compound	symmetry	case	functional	surface energy [J/m²]
Cd2Hg2ZnS5	Cm	(010) surface, 8.1 Å film	Stillinger-Weber (force field)	0.85